| Formula | Space group | Theory | Direction-averaged hole mass m$_h$ (harmonic mean) [m_e] |
|---|---|---|---|
| ZnSn5O6 | Cm | r2SCAN+rVV10 | 0.692 |